Within r²SCAN, LiSiAsSe (P3m1) is found to have a formation energy from the elements of -0.63 eV atom⁻¹. Ca4Cu2P3I (P-3m1) was studied in HSE06, where its calculated direct band gap equals 1.47 eV. Within HSE06, AsTeI (R3m) is found to have a calculated band gap of 1.44 eV. Y2SnSbTe2 (P-4m2) was studied in r²SCAN+rVV10, where its net spin moment equals 0.00 μ_B/atom. Within HSE06, Cs3K2ThP3 (C2/m) is found to have a calculated band gap of 1.89 eV. KNaAs2H4 (C2/c) was studied in DD-r²SCANH with spin-orbit coupling, where its calculated band gap equals 4.05 eV. Within PBEsol with the coupling to phonons, Ti3NbCN3 (R3m) is found to have an electronic specific heat coefficient γ of 11.07 mJ/(mol K²). Na3BeF5 (P4/ncc) was studied in r²SCAN, where its crystal density equals 2.68 g cm⁻³ and its cohesive energy per atom equals 4.45 eV atom⁻¹. Li6NiZn2Si3 (Imm2) was studied in r²SCAN, where its formation energy from the elements equals -0.27 eV atom⁻¹. LiGdIrH6 (F-43m) was studied in r²SCAN, where its minimum optical vibrational frequency equals 122 1/cm, its highest Γ-point phonon frequency without LO–TO splitting equals 1854 1/cm and its H vibrational wavenumber (in phase with its own images) equals 1147 1/cm. LaBi3As4 (Pm-3m) was studied in r²SCAN+rVV10, where its calculated direct band gap equals 0.17 eV. Experimentally, SnO (P4/nmm) has a smallest direct gap of 2.27 eV. Within HSE06, SnO (C2/c) is found to have a calculated direct band gap of 1.55 eV. Within r²SCAN+rVV10, Sr2AgBiSe4 (Cmmm) (remark: without LO-TO splitting) is found to have a highest Γ-point phonon frequency of 184 1/cm. HfZrO4 (I41/a) was studied in HSE06, where its calculated direct band gap equals 6.03 eV. BaMgSb2 (I4/mmm) was studied in r²SCAN+rVV10, where its formation energy from the elements equals -0.93 eV atom⁻¹. NaCaBN2 (I4mm) was studied in r²SCAN, where its crystal density equals 2.52 g cm⁻³ and its cohesive energy per atom equals 4.86 eV atom⁻¹. CaTaO3(OH) (P21) was studied in PBEsol, where its crystal density equals 6.01 g cm⁻³. Within r²SCAN, HfOS (R-3m) is found to have an atomic volume of 17.3 Å³ per atom. AuPO4 (Ibam) was studied in r²SCAN, where its high-frequency dielectric constant equals 4.39. Within r²SCAN+rVV10, BSCl (P21/c) is found to have a net spin moment of 0.00 μ_B/atom. Within r²SCAN, static, by perturbation theory, Y2(CO3)2(SO4) (Fdd2) is found to have a static SHG d_max (parallel polarizations) of 4.03 pm/V and a powder-averaged static SHG coefficient of 2.65 pm/V. Experimentally, KN3 (I4/mcm) has a formation enthalpy of -0.33 kcal/mol. KN3 (Pa-3) was studied in r²SCAN+rVV10, where its formation energy from the elements equals -0.20 eV atom⁻¹. Within r²SCAN, ScWTcOs (F-43m) is found to have a ρ_ph(300 K) along the best-conducting direction (r2SCAN) of 9.25 μΩ cm, a ratio of the largest to the smallest principal resistivity calculated with r2SCAN of 1, a r2SCAN electron-phonon resistivity at 77 K in the Ziman approximation of 1.19 μΩ cm, a temperature coefficient of the phonon-limited resistivity at 300 K in r2SCAN of 0.375 % per K, a Drude relaxation time at 300 K (r2SCAN) of 48.2 fs and an intraband plasma energy at the r2SCAN level of 3.31 eV. Within r²SCAN, YSiB (P-6m2) is found to have a formation energy from the elements of -0.72 eV atom⁻¹.